- Lu-doped layered hexagonal AlN (33.3% of cation sites, layers held flat), wz (0001) in-plane lattice, ε∥ = +1%, 1 SQS, Al₃₂Lu₁₆N₄₈: r2SCAN+rVV10 crystal volume per cation-sublattice site 22.44 Å³, axial ratio 1.385, average in-plane stress (positive = tensile, negative = compressive) -17.7 GPa
- Pca2₁ ZrO₂ with 6.25% Gd on cation sites, compensated by vacancies on 1.56% of O sites, (001) film under +3% biaxial strain, one quasirandom Zr₃₀Gd₂O₆₃ supercell, lowest of the unconstrained polarization-reversal paths found, 32 f.u. reversed: r2SCAN+rVV10 (remark: 4f levels left out) VTS per cation 35.95 Å³, computed VBM–CBM gap (at the transition state) 4.09 eV
- B1-phase GaN with Zn occupying 16.7% and Ti occupying 16.7% of cation sites, 0 GPa, Ga₃₂Zn₈Ti₈N₄₈ quasirandom supercell, single configuration: r2SCAN+rVV10 crystal volume per cation-sublattice site 19.04 Å³
- polar orthorhombic (Pca21) Hf0.5Zr0.5O2 with La on 6.25% of the cation sites and Ta on 6.25% of the cation sites, stress-free, one quasi-random Hf14Zr14La2Ta2O64 cell: r2SCAN+rVV10 crystal volume per cation-sublattice site 34.12 Å³, mean polar shift of the anions from ideal fluorite positions 0.280 angstrom
- Pca2₁ ZrO₂ with 6.25% Ce on the cation sites, (111) film under -2% biaxial strain, one quasirandom Zr₃₀Ce₂O₆₄ supercell, lowest of the unconstrained polarization-reversal paths found, 32 f.u. reversed: r2SCAN+rVV10 VTS per cation 34.00 Å³, computed VBM–CBM gap (at the transition state) 2.48 eV
- Pca2₁ HfO₂ with 6.25% La on cation sites, compensated by vacancies on 1.56% of O sites, (001) film, in-plane biaxial strain +1%, a single quasi-random Hf₃₀La₂O₆₃ configuration: r2SCAN+rVV10 crystal volume per cation-sublattice site 34.26 Å³, mean polar shift of the anions from ideal fluorite positions 0.267 angstrom, average in-plane stress (positive = tensile, negative = compressive) 4.2 GPa
- polar orthorhombic (Pca21) ZrO₂, (111) film, biaxial strain ε = -1%, uniform switching, spacer layer becoming polar and polar layer becoming spacer: r2SCAN+rVV10 VTS per cation 33.74 Å³, computed VBM–CBM gap (at the transition state) 4.72 eV
- sphalerite-structure Al₀.₆₇Sc₀.₃₃N:Gd (16.7 at.% of cations), 0 GPa, Al₂₄Sc₁₆Gd₈N₄₈ quasirandom supercell, single configuration: r2SCAN+rVV10 crystal volume per cation-sublattice site 25.69 Å³
- polar orthorhombic (Pca21) ZrO₂ with Y on 6.25% of the cation sites and Nb on 6.25% of the cation sites, fully relaxed, one Zr₂₈Y₂Nb₂O₆₄ SQS, uniform switching through the tetragonal P4_2/nmc structure: r2SCAN+rVV10 VTS per cation 34.18 Å³, computed VBM–CBM gap (at the transition state) 3.76 eV
- polar orthorhombic (Pca21) Hf₀.₅Zr₀.₅O₂ with Al on 6.25% of the cation sites and Ta on 6.25% of the cation sites, cell relaxed to zero stress, single Hf₁₄Zr₁₄Al₂Ta₂O₆₄ SQS, lowest-energy polarization inversion path found with no imposed uniformity, 32 f.u.: r2SCAN+rVV10 VTS per cation 33.34 Å³, computed VBM–CBM gap (at the transition state) 4.36 eV
- HfO₂ in the antipolar Pbca phase with Mo substituting on 12.5% of cation sites and cation vacancies on 6.25% of cation sites compensating the charge, 0 GPa, Hf₂₆Mo₄O₆₄ quasirandom supercell, single configuration: r2SCAN+rVV10 crystal volume per cation-sublattice site 32.42 Å³
- calcium-doped HfO₂, antipolar orthorhombic phase (Pbca), 3.12% of cation sites doped, 1.56% of oxygen sites vacant as compensation, +1% biaxial strain relative to the polar phase's (001) plane, lowest-energy orientation for this phase, one Hf₃₁CaO₆₃ SQS cell: r2SCAN+rVV10 crystal volume per cation-sublattice site 33.31 Å³, average in-plane stress (positive = tensile, negative = compressive) 2.7 GPa
- antipolar orthorhombic (Pbca) ZrO2 with Cr on 6.25% of the cation sites and compensating vacancies on 1.56% of the O sites, stress-free, one quasi-random Zr30Cr2O63 cell: r2SCAN+rVV10 crystal volume per cation-sublattice site 33.36 Å³, total spin moment of the supercell, FM-initialized 6 Bohr magnetons
- wurtzite ZnO with Mg on 33.3% of the cation sites, (0001) film at +1% biaxial strain, one quasi-random Zn32Mg16O48 cell: r2SCAN+rVV10 crystal volume per cation-sublattice site 23.62 Å³, axial ratio 1.558, mean wurtzite internal parameter u 0.3889, average in-plane stress (positive = tensile, negative = compressive) 2.0 GPa
- Pca2₁ ZrO₂ with 6.25% Al on cation sites, compensated by vacancies on 1.56% of O sites, +2% biaxial strain relative to the polar phase's (111) plane, lowest-energy orientation for this phase, one Zr₃₀Al₂O₆₃ SQS cell: r2SCAN+rVV10 (remark: the best-oriented polar phase is strongly distorted) crystal volume per cation-sublattice site 34.20 Å³, average in-plane stress (positive = tensile, negative = compressive) 4.1 GPa
- wurtzite GaN with Li on 12.5% of the cation sites and Nb on 12.5% of the cation sites, stress-free, one quasi-random Ga36Li6Nb6N48 cell, lowest unconstrained path found for polarization reversal in 48 formula units: r2SCAN+rVV10 (remark: the saddle is unconfirmed) VTS per cation 23.68 Å³, c/a at the transition state 1.579, computed VBM–CBM gap (at the transition state) 0.44 eV